Substitutional Zn on the Ga site in zinc-blende gallium phosphide in #216 (charge -1, atom: P with 3 Ga at 2.34 Å and 1 Zn at 2.35 Å, 2.3 Å from the defect) was studied in HSE06 ΔSCF on r2SCAN geometries (remark: such values missed their lab check, which had only other elements; one k-point can split like atoms by about 0.3 eV), where its core-level P 2p binding-energy shift (relative to the perfect crystal) equals -0.64 eV.

A P–Ti defect pair (P_C–Ti_Si) in 4H-silicon carbide in #186 (4H polytype, charge +1, on the C site with 4 Si at 1.89 Å and the Si site with 4 C at 1.88 to 1.89 Å, atom: P with 3 Si at 2.16 Å and 1 Ti at 2.39 Å, part of the defect) was studied in PBEsol ΔSCF on r2SCAN geometries (remark: such values missed their lab check, which had only other elements), where its core-level P 2p binding-energy shift (relative to P on Si's site at charge +1) equals -3.21 eV.